{"formula": "gas-phase bond fission of FeO2 yielding FeO + O", "xc": "CCSD(T)//ωB97X-D3(BJ)", "remark": "not checked against measurements; some of this molecule's thresholds have a large triples correction; a ground state's spin is unsure", "bond dissociation energy at 0 K [eV]": 4.35}
{"formula": "InGaZnO4 with an amorphous structure", "case": "O atom (bonded to 2 In and 2 Ga; to 3 In and 2 Ga without the defect; 3.89 Å from the defect) at an O vacancy (charge +2; the missing O was bonded to 2 In, 1 Ga and 1 Zn; nearest metals In at 2.3 Å, Zn at 2.4 Å, In at 2.5 Å, Ga at 2.8 Å and Zn at 3.3 Å)", "xc": "LAK on r2SCAN geometries", "remark": "such values missed their lab check; a learned potential made the glass", "quadrupole coupling C_Q of ¹⁷O [MHz]": -2.59}
{"formula": "gas-phase electron-impact dissociative ionization e + PbO2 → PbO⁺ + O + 2e", "xc": "CCSD(T)//ωB97X-D3(BJ)", "remark": "not checked against measurements; a large triples correction", "thermochemical threshold energy at 0 K [eV]": 11.03}
{"formula": "rutile tin dioxide", "sg": "No. 136", "case": "Sc replacing Sn (Sc_Sn), defect charge -1, concentration 1e20 cm⁻³, carrier-phonon scattering not included", "xc": "r2SCAN + T-matrix and Boltzmann transport", "remark": "this method missed its lab check on dopants that give free carriers; the defect's scattering is probably a little low", "lattice thermal conductivity at 300 K (perpendicular to c) [W/(m K)]": 36.9, "lattice thermal conductivity at 300 K (along c) [W/(m K)]": 52.1}
{"formula": "the gas-phase dissociative electron attachment e⁻ + SiHFI2 → SiHI2⁻ + F", "xc": "CCSD(T)//ωB97X-D3(BJ)", "remark": "not checked against measurements", "thermochemical threshold energy at 0 K [eV]": 3.53}
{"formula": "free pair of neutral lanthanum atoms", "case": "lowest-lying state found, central collision (b = 0), energy in the centre-of-mass frame", "xc": "scalar-relativistic CCSD(T)", "remark": "not checked against measurements", "distance of closest approach (at 1 eV) [Å]": 2.202, "distance of closest approach (at 3 eV) [Å]": 2.107, "distance of closest approach (at 10 eV) [Å]": 1.917, "distance of closest approach (at 30 eV) [Å]": 1.665, "distance of closest approach (at 300 eV) [Å]": 1.033}
{"formula": "ligand-exchange pathway from SiBr4 + Al(CH3)3 to SiBr3CH3 + Al(CH3)2Br in the gas phase", "xc": "ωB97M-V//ωB97X-D3(BJ)", "remark": "not checked against measurements", "activation enthalpy at 298 K (from separated reactants, singlet path) [kJ/mol]": 75.3}
{"formula": "Mo (molybdenum)", "sg": "No. 229", "case": "substrate-free layer, 3.94 nm thick, parallel to the (100) plane, 25 ML thick", "xc": "PBEsol + non-self-consistent spin-orbit coupling on rescaled r2SCAN geometries", "density of states at the Fermi level [states/(eV atom)]": 0.631}
{"formula": "single Sn atom on freestanding pristine monolayer InSe", "xc": "RPBE on r2SCAN+rVV10 geometries", "remark": "not checked against measurements", "barrier to pass through the sheet from where it lands [eV]": 1.80}
{"formula": "solid Ti(C4H10Se)2Cl4 (C4H10Se has SMILES CC[Se]CC)", "case": "molecular crystal, space group P21/c, 4 formula units per primitive cell", "xc": "PBE0-D4//rev-vdW-DF2", "remark": "the same calculation in rev-vdW-DF2 missed its lab check on differences between like compounds", "static sublimation energy (no vibrations) [kJ/mol]": 119.5, "sublimation enthalpy at 298 K (estimated as the static energy minus 2RT) [kJ/mol]": 114.5, "D4 dispersion part of the static sublimation energy [kJ/mol]": 117.1}
{"formula": "SiClF2 adsorbed on the Si-terminated CoSi2(111) surface", "xc": "rev-vdW-DF2", "net Bader charge on the adsorbate [e]": -0.17, "work function change on adsorption (one adsorbate per 1.12 nm²) [eV]": 0.60, "highest harmonic wavenumber of the adsorbate [cm-1]": 835}
{"formula": "gaseous SiH2(OAc)", "case": "name: (acetato)dihydridosilicon", "xc": "ωB97M-V//ωB97X-D3(BJ)", "remark": "not checked against measurements", "adiabatic electron affinity [eV]": 1.79}
{"formula": "self-diffusion along the Σ9 (114)[1-10] symmetric tilt GB in fcc Rh", "xc": "RPBE", "remark": "the same calculation in r2SCAN missed its lab check", "activation energy including any defect formation (along [1-10]) [eV]": 2.08, "activation energy including any defect formation (along [22-1]) [eV]": 2.47, "activation energy in the easiest direction minus the bulk's [eV]": -1.36}
{"formula": "amorphous SiO2 with 4.1 Si-CH3 per nm²", "case": "reaction SiMe3(NMe2) → SiMe3* + NMe2* (opening one of the surface's Si-O bonds; SiMe3(NMe2) = (dimethylamino)trimethylsilane), 1.45 nm² cell", "xc": "optB88-vdW//r2SCAN+rVV10", "remark": "r2SCAN+rVV10 missed its lab check on barriers; a higher saddle may lie on the way; an unconfirmed saddle; may include the release of crowding strain; one patch of a glass that a learned potential made; the slab may have a lower form", "activation barrier (from the adsorbed state) [eV]": 1.54, "transition-state energy (relative to the separated reactants) [eV]": 0.68}
{"formula": "Ni-doped Pd(100) (one substitutional dopant, site 1.9 Å below the surface)", "xc": "rev-vdW-DF2", "remark": "this method missed its lab check on pure metals; reference state: magnetic, but relaxed without spin", "segregation energy (from the like site 3.9 Å deep, negative if this site is favored) [eV]": 0.05}
{"formula": "3-layer-thick WSe2 nanosheet in AbA/BcB/CaC registry", "case": "stacking listed bottom to top, anions in uppercase", "xc": "rev-vdW-DF2", "remark": "not checked against measurements", "valence band maximum relative to the vacuum above [eV]": -5.185, "conduction band minimum relative to the vacuum above [eV]": -4.017}